Simulation summary

Q: What does SevenNet-0 (machine-learned potential) give for K3NbO8 in I-42m?
A: The V/N is 16.3 Å³/atom.

Task: estimate the CHGNet 0.3.0 (machine-learned potential) result for TiMo5 in P4/mmm (+2% uniaxial strain along [100], other dimensions held).
Answer: elastic strain energy 6.357 meV per atom and applied uniaxial stress (σ > 0 for tension) 6.067 GPa

Task: estimate the GGA-PBEsol result for C5Hf2Ti4 in R-3m.
Answer: ΔEf -0.69 eV atom⁻¹

Q: What does PET-OMAD-S (machine-learned potential) give for AlBSb2 in Amm2 (remark: doubtful: it includes the strain energy of another functional's geometry)?
A: The ΔEf is 0.70 eV atom⁻¹.